Q: What does r²SCAN+U give for Fe2SiO4 in R-3?
A: The maximum on-site magnetic moment is 3.34 μB, the saturation magnetisation μ_0M_s is 0.00 T and the FM stabilisation energy against the most favourable competing order is -22 meV per magnetic atom.
In the lab, Fe2SiO4 (fayalite, Pnma) shows an ordered moment of 4 μB (for Fe, 10 K, M2 site, neutron diffraction).

Task: estimate the DFT (r2SCAN) result for the (11-20) surface plane of MgLaNTe in R3m.
Answer: H2 adsorption energy ΔE_ads in the molecular state from r2SCAN -0.10 eV

Q: What does DFT (PBEsol) give for Hf3N4 in P-1?
A: The magnetic moment per atom is 0.00 μB/atom.

Task: estimate the a learned potential (on structures that it relaxed and DFT didn't) result for Al2TeO6 in P42/mnm (ion: Cu, by: interstitial, directions: 1).
Answer: copper interstitial migration energy along the most favorable pathway (machine-learning potential) 1.25 eV

Q: What does DFT (r2SCAN) give for U2MnN4 in I4/mmm?
A: The density ρ is 11.52 g/cm³, the E_compound − E_competing phases is 32 meV atom⁻¹, the cohesive energy per atom is 6.14 eV/atom and the N(E_F) is 0.30 per eV per atom.

Q: What does DFT (r2SCAN) give for AlCoO3 in R-3?
A: The volume per atom is 8.5 A^3/atom.

Q: What does DFT (r2SCAN) give for Pt8Ni8B in I4/mmm?
A: The volume per atom is 12.7 A^3/atom.

Q: What does DFT (r2SCAN) give for In4Rh5Li in C2/m?
A: The ΔE_f is -0.51 eV/atom.

Task: estimate the DFT (r2SCAN) result for the (100) surface plane of NiCaSi2 in Cmcm (NSP calculation).
Answer: electron work function 3.62 eV

Q: What does hybrid DFT (HSE06) give for ZnCu8Ca7O16 in P-4m2?
A: The magnetic moment per atom is 0.00 μB/atom.

Task: estimate the DFT (r2SCAN) result for Zr4AsN3 in P6_3/mmc.
Answer: ΔE_f -1.70 eV/atom

Q: What does r²SCAN+rVV10 give for Ge4TeSe3 in R3m?
A: The lowest antisite pair formation energy is 1.19 eV.

Q: What does DFT (r2SCAN) give for Sc4Ir3Hg3 in P4/mmm?
A: The ΔE_f is -0.77 eV/atom.

Q: What does r²SCAN+rVV10 give for the (0001) surface plane of Ga3Sc8Ca3S16 in R-3m?
A: The electron work function is 3.94 eV.

Q: What does r²SCAN+rVV10 give for SiTe2 in I-43m?
A: The density ρ is 3.76 g/cm³ and the cohesive energy per atom is 3.29 eV/atom.
Measurements on SiTe2 (CdI2 type, P-3m1) find a density of 4.39 g/cm³ (pycnometry).

Q: What does DFT (r2SCAN) give for ordered Ge0.875Si0.125O2 in P2?
A: The ΔE_f is -1.90 eV/atom.